DFT results

Compound, Space group, Theory, Remark, Result
monoclinic SbAsSe3, No. 11, HSE06 with spin–orbit coupling, -, "undoped conductivity over relaxation time (best conducting, 300 K) 0.00015 ×10¹⁸ per Ω m s; undoped conductivity over relaxation time (best conducting, 600 K) 0.072 ×10¹⁸ per Ω m s; undoped conductivity over relaxation time (best conducting, 900 K) 0.71 ×10¹⁸ per Ω m s; undoped conductivity over relaxation time (second, 300 K) 6.7e-05 ×10¹⁸ per Ω m s; undoped conductivity over relaxation time (second, 600 K) 0.030 ×10¹⁸ per Ω m s; undoped conductivity over relaxation time (second, 900 K) 0.31 ×10¹⁸ per Ω m s"
CuSbF6, Fm-3m, HSE06 with spin–orbit coupling, -, undoped conductivity over relaxation time (300 K) 0.0021 ×10¹⁸ per Ω m s; undoped conductivity over relaxation time (600 K) 0.29 ×10¹⁸ per Ω m s; undoped conductivity over relaxation time (900 K) 1.7 ×10¹⁸ per Ω m s
CaBiO3, P21/c, r²SCAN with spin–orbit coupling, "The undoped crystal's own electrons and holes change the coefficient by 10 μV/K or more up to 10¹⁹ per cm³ at 900 K, and the second set's often at heavier doping and lower temperature too. Those values hang on the gap, and on giving electrons and holes the same relaxation time. r2SCAN usually makes a gap too narrow. HSE06 gives these bands a gap of 1.44 eV", undoped conductivity over relaxation time (600 K) 0.0011 ×10¹⁸ per Ω m s; undoped conductivity over relaxation time (900 K) 0.039 ×10¹⁸ per Ω m s
GeSi3, P-4m2, HSE06 with spin–orbit coupling, -, undoped conductivity over relaxation time (600 K) 0.00081 ×10¹⁸ per Ω m s; undoped conductivity over relaxation time (900 K) 0.032 ×10¹⁸ per Ω m s
chalcopyrite CdSnAs2, I-42d, r²SCAN with spin–orbit coupling, "The undoped crystal's own electrons and holes change the coefficient by 10 μV/K or more up to 10¹⁹ per cm³ at 300 K, up to 10¹⁹ at 600 K and up to 10²⁰ at 900 K, and the second set's often at heavier doping and lower temperature too. Those values, of which some even have their sign reversed, hang on the gap, and on giving electrons and holes the same relaxation time. r2SCAN usually makes a gap too narrow. HSE06 gives these bands a gap of 0.25 eV", undoped conductivity over relaxation time (300 K) 0.34 ×10¹⁸ per Ω m s; undoped conductivity over relaxation time (600 K) 1.0 ×10¹⁸ per Ω m s; undoped conductivity over relaxation time (900 K) 2.0 ×10¹⁸ per Ω m s
monoclinic Cu2SiSe3, No. 9, HSE06 with spin–orbit coupling, -, undoped conductivity over relaxation time (900 K) 0.0011 ×10¹⁸ per Ω m s
trigonal Bi4SnTe7, No. 164, r²SCAN with spin–orbit coupling, "The undoped crystal's own electrons and holes change the coefficient by 10 μV/K or more up to 10¹⁹ per cm³ at 300 K, up to 10²⁰ at 600 K and up to 10²⁰ at 900 K, and the second set's often at heavier doping and lower temperature too. Those values, of which some even have their sign reversed, hang on the gap, and on giving electrons and holes the same relaxation time. r2SCAN usually makes a gap too narrow. HSE06 gives these bands a gap of 0.06 eV", undoped conductivity over relaxation time (300 K) 1.3 ×10¹⁸ per Ω m s; undoped conductivity over relaxation time (600 K) 3.9 ×10¹⁸ per Ω m s; undoped conductivity over relaxation time (900 K) 6.8 ×10¹⁸ per Ω m s
orthorhombic Ca3In2P4, No. 58, HSE06 with spin–orbit coupling, -, "undoped conductivity over relaxation time (a, 900 K) 0.00058 ×10¹⁸ per Ω m s; undoped conductivity over relaxation time (b, 900 K) 0.00019 ×10¹⁸ per Ω m s; undoped conductivity over relaxation time (c, 900 K) 0.00097 ×10¹⁸ per Ω m s"
orthorhombic ScNiP, No. 62, r²SCAN with spin–orbit coupling, "The undoped crystal's own electrons and holes change the coefficient by 10 μV/K or more up to 10²⁰ per cm³ at 300 K, up to 10²⁰ at 600 K and up to 10²¹ at 900 K, and the second set's often at heavier doping and lower temperature too. Those values, of which some even have their sign reversed, hang on the overlap, and on giving electrons and holes the same relaxation time. r2SCAN can close a real gap. HSE06 gives these bands no gap", undoped conductivity over relaxation time (300 K) 11 ×10¹⁸ per Ω m s; undoped conductivity over relaxation time (600 K) 16 ×10¹⁸ per Ω m s; undoped conductivity over relaxation time (900 K) 23 ×10¹⁸ per Ω m s
Ba3Rh(CN)3, P63/m, HSE06 with spin–orbit coupling, -, undoped conductivity over relaxation time (600 K) 0.00077 ×10¹⁸ per Ω m s; undoped conductivity over relaxation time (900 K) 0.028 ×10¹⁸ per Ω m s
BaMgSnSb2, Cmc21, HSE06 with spin–orbit coupling, -, "undoped conductivity over relaxation time (a, 300 K) 69 ×10¹⁸ per Ω m s; undoped conductivity over relaxation time (a, 600 K) 71 ×10¹⁸ per Ω m s; undoped conductivity over relaxation time (a, 900 K) 76 ×10¹⁸ per Ω m s; undoped conductivity over relaxation time (b, 300 K) 14 ×10¹⁸ per Ω m s; undoped conductivity over relaxation time (b, 600 K) 14 ×10¹⁸ per Ω m s; undoped conductivity over relaxation time (b, 900 K) 13 ×10¹⁸ per Ω m s"
tetragonal Ga2SiTe, No. 122, r²SCAN with spin–orbit coupling, "The undoped crystal's own electrons and holes change the coefficient by 10 μV/K or more up to 10¹⁸ per cm³ at 900 K, and the second set's often at heavier doping and lower temperature too. Those values hang on the gap, and on giving electrons and holes the same relaxation time. r2SCAN usually makes a gap too narrow. HSE06 gives these bands a gap of 1.28 eV", "undoped conductivity over relaxation time (a, 600 K) 0.00079 ×10¹⁸ per Ω m s; undoped conductivity over relaxation time (a, 900 K) 0.037 ×10¹⁸ per Ω m s; undoped conductivity over relaxation time (c, 600 K) 0.00054 ×10¹⁸ per Ω m s; undoped conductivity over relaxation time (c, 900 K) 0.027 ×10¹⁸ per Ω m s"
orthorhombic SrAg2SnS4, No. 23, r²SCAN with spin–orbit coupling, "The undoped crystal's own electrons and holes change the coefficient by 10 μV/K or more up to 10¹⁸ per cm³ at 600 K and up to 10¹⁹ at 900 K, and the second set's often at heavier doping and lower temperature too. Those values hang on the gap, and on giving electrons and holes the same relaxation time. r2SCAN usually makes a gap too narrow. HSE06 gives these bands a gap of 1.11 eV", undoped conductivity over relaxation time (300 K) 1.6e-05 ×10¹⁸ per Ω m s; undoped conductivity over relaxation time (600 K) 0.011 ×10¹⁸ per Ω m s; undoped conductivity over relaxation time (900 K) 0.12 ×10¹⁸ per Ω m s
cubic CsK2Sb, No. 225, HSE06 with spin–orbit coupling, -, undoped conductivity over relaxation time (900 K) 0.00049 ×10¹⁸ per Ω m s
monoclinic Cu2HgSiTe2Se2, No. 5, HSE06 with spin–orbit coupling, -, "undoped conductivity over relaxation time (best conducting, 600 K) 0.0017 ×10¹⁸ per Ω m s; undoped conductivity over relaxation time (best conducting, 900 K) 0.042 ×10¹⁸ per Ω m s; undoped conductivity over relaxation time (second, 600 K) 0.0015 ×10¹⁸ per Ω m s; undoped conductivity over relaxation time (second, 900 K) 0.040 ×10¹⁸ per Ω m s; undoped conductivity over relaxation time (third, 600 K) 0.0011 ×10¹⁸ per Ω m s; undoped conductivity over relaxation time (third, 900 K) 0.028 ×10¹⁸ per Ω m s"
tetragonal TlSe, -, HSE06 with spin–orbit coupling, -, "undoped conductivity over relaxation time (a, 300 K) 0.00038 ×10¹⁸ per Ω m s; undoped conductivity over relaxation time (a, 600 K) 0.071 ×10¹⁸ per Ω m s; undoped conductivity over relaxation time (a, 900 K) 0.51 ×10¹⁸ per Ω m s; undoped conductivity over relaxation time (c, 300 K) 0.00036 ×10¹⁸ per Ω m s; undoped conductivity over relaxation time (c, 600 K) 0.070 ×10¹⁸ per Ω m s; undoped conductivity over relaxation time (c, 900 K) 0.52 ×10¹⁸ per Ω m s"